Simulation summary

DFT-PBEsol predicts that Ni4Pd2VHfGe4 (I4mm) has a density of states within about 0.4 eV of the Fermi level of 0.846 states/eV per atom and an energy of mixing from HfPdNi2Ge2 and VPdNi2Ge2 in the P4mm structure of 8.703 meV/atom.
PW91 predicts that Si4GeC3 (P-43m) has an energy of mixing from SiC and SiGe in the F-43m structure of 409.6 meV/atom.
PET-MAD-S 1.6 (machine-learned potential) gives an In atom occupying a Sn lattice site (In(Sn)) (4-fold site) in Sn2Si4C5Ge (Pm) (1 in 4) a substitution energy of -0.42 eV.
DFT-r2SCAN predicts that a neutral Hf-on-Ti antisite (Hf(Ti)) (site 1 of 3) in IrTi3Hf4Si8 (Pm) (32-atom cell) has a mean outward shift of the defect site's first shell of neighbours of 0.046 Å and a largest shift of a host atom of 0.061 Å.